Computed values

[r²SCAN] Lu2CoBe2B6 in Cmmm (remark: the magnetic order is undecided): net spin moment = 0.05 μB per atom
[HSE06] Ge2SCl2 in Cmcm: calculated energy band gap = 1.27 eV
[rev-vdW-DF2] thorium tritelluride (ThTe3) in Cmcm: ΔEf = -0.95 eV atom⁻¹
[r2SCAN+D4] hafnium nitride iodide (HfNI) in Pmmn: electron density-of-states effective mass = 1.21 m_0, smallest vertical gap to the next band up among states near the conduction band edge = 1.56 eV, lightest principal electron mass = 0.29 m_0, energy of the next band above the CBM at the same k-point, relative to the CBM = 1.71 eV, hole density-of-states effective mass = 0.71 m_0, minimum VB1–VB2 splitting over states near the VBM = 0.19 eV
[r²SCAN] c-sodium thioantimonate: density = 2.87 g cm⁻³, E_hull (compound itself excluded from the hull) = 5 meV per atom, cohesive energy Ec = 3.13 eV atom⁻¹
[phonons alone in r2SCAN, at 300 K] HfGeS in P4/nmm: electron λ_mfp(300 K) = 19.1 nm
[r²SCAN] Cs2RbBiCl6 in R-3: optical dielectric constant = 2.75
[vdW-DF3-opt2] ScTeCl in Pmmn: ΔEf = -1.70 eV atom⁻¹
[PBEsol] 1T-palladium diselenide: net spin moment = 0.00 μB per atom
[HSE06] lithium zinc phosphide (LiZnP) in F-43m: optical dielectric constant = 8.36, minimum optical phonon frequency at q = 0 = 235 cm-1, highest Γ-point phonon frequency including LO–TO splitting = 422 cm-1
[HSE06] Pt2TeIBr in Imm2: calculated energy band gap = 1.14 eV
[HSE06] Mg2H2Se in P-3m1: calculated smallest direct band-gap energy Eg,dir = 3.91 eV, density = 3.07 g cm⁻³, E_hull (compound itself excluded from the hull) = 118 meV per atom
[r2SCAN+rVV10] MgZrRu2 in Fm-3m: net spin moment = 0.00 μB per atom
[HSE06] MgHg2F4 in I4mm: calculated smallest direct band-gap energy Eg,dir = 3.92 eV, calculated Eg^SOC = 2.61 eV
[rev-vdW-DF2] Ca2SnGe3Te6 in Pm: net spin moment = 0.00 μB per atom
[r²SCAN] EuOsB4 in Cmmm: ΔEf = -0.44 eV atom⁻¹